Simulation summary

crystal, system, theory, remark, result
one Cu atom on free-standing monolayer 1H-MoS2 with two neighbouring empty S columns, -, HSE06+rVV10 on r²SCAN+rVV10 geometries, the same calculation in r2SCAN+rVV10 missed its lab check, saddle-point energy for permeation relative to the free atom -1.78 eV; ΔETS for passing through the sheet (ref. adatom on pristine sheet) -0.41 eV
gaseous Cu(OH)(Me-amd), "name: (N,N'-dimethylacetamidinato)(hydroxo)copper", ωB97M-V without VV10//ωB97X-D3(BJ), -, magnitude of the dipole moment 4.52 D
a-Al2O3/a-InGa3Zn2O8 interface with a nearby oxygen vacancy, "1.2 Å into the amorphous Al2O3 from interface 1, at a site bonded to 2 Al + 1 Ga, Fermi level at the VBM of amorphous InGa3Zn2O8, against O2 molecules", DFT-HSE06, one site in one model; includes a wider rearrangement of the stack; not converged with the cell's size; not checked against measurements, "ΔEf, charge state +1 2.50 eV"
titanium-doped P6₃mc ZnO with 2.08% substitution on the zinc sublattice (8.8×10²⁰ dopant atoms/cm³), "periodic array of neutral dopants, at the undoped r2SCAN lattice, no spin-orbit coupling", DFT-r2SCAN, not checked against measurements; the Fermi level is uncertain, Fermi level position above the CBM 1.422 eV
SiH adsorbed on Si-terminated Mo5Si3(110), -, rev-vdW-DF2, -, net Bader charge of the adsorbate -0.05 e; ΔΦ (after minus before adsorption) at one adsorbate per 1.01 nm² -0.17 eV; largest harmonic frequency of the adsorbed species 2100 cm-1
In + Ta system (two neutral atoms in free space), "lowest electronic state found, relative to the separate atoms", scalar-relativistic PBE0, not checked against measurements, interaction potential at an internuclear distance of 0.4 Å 7957.2 eV; interaction potential at an internuclear distance of 0.45 Å 5481.7 eV; interaction potential at an internuclear distance of 0.5 Å 3881.3 eV; interaction potential at an internuclear distance of 0.6 Å 2101.3 eV; interaction potential at an internuclear distance of 0.7 Å 1202.3 eV; interaction potential at an internuclear distance of 0.8 Å 704.8 eV
cubic yttrium(III) oxide, "(H_i–O_i) defect complex, charge +1, atom: Y with 7 O at 2.23 to 2.37 Å and 1 H at 2.35 Å, 2.3 Å from the defect", PBEsol ΔSCF on r²SCAN geometries, "such values missed their lab check, which had only other elements", Y 3d binding energy shift with respect to the corresponding site in the pristine bulk 0.43 eV; Y 3d core-level shift with respect to the site-averaged pristine bulk value 0.41 eV
MoF6 adsorbate on the clean (111) surface of copper, "coverage 1.14 per nm², intact", rev-vdW-DF2, -, d_min(F_ads-Cu_surf) 2.15 Å
amorphous SiBCN containing 8 atomic percent hydrogen (modeled as Si28B24N54C8H10), "reaction Si-C + H2O → Si-OH + H-C of one molecule with one Si-C bond, at one 1.93 Å bond picked for a low transition state, with the attacked Si bonded to 3 N and 1 C, and the leaving C to 2 B and 2 Si at angles of 95°, 112° and 129° to the bond", rev-vdW-DF2 on r²SCAN+rVV10 geometries, "barely checked against measurements; the glass is a bond-switching model; other bonds change too; this glass's gap and easiest reactions may be those of defects; probably about 0.2 eV too low, to judge by coupled cluster on molecules; a higher saddle may lie on the way", energy of the activated complex relative to the free gas and the bare glass -0.12 eV; barrier height from the molecule's lowest-energy configuration adjacent to the bond 0.51 eV
the reaction MoCpN* → MoN* + (Cp)* on Mo/N-terminated β-Mo2N(001), -, RPBE//rev-vdW-DF2, DFT didn't follow the whole path, energy barrier for the surface reaction from the adsorbed initial state 1.45 eV
the gas-phase abstraction Cu(iPr-amd) + CH3 → Cu(CH3CH(CH3)NC(CH2)NCH(CH3)CH3) + CH4, "iPr-amd: N,N'-diisopropylacetamidinate", ωB97X-D3(BJ), -, Hirshfeld charge of Cu in the first product 0.37 e; new C–H bond length in the second product 1.10 Å; second-product Mayer bond order for the newly created C–H bond 1.00; q_Hirshfeld(C) in product 2 -0.17 e
an adlayer of CH3O on Ru(10-11), 0.93 nm² cell, RPBE//rev-vdW-DF2, -, "average formation energy per adsorbate at a coverage of 9.7 nm⁻², relative to gas-phase CH4, H2O and H2 1.62 eV; average formation energy per adsorbate at a coverage of 10.8 nm⁻², relative to gas-phase CH4, H2O and H2 1.98 eV"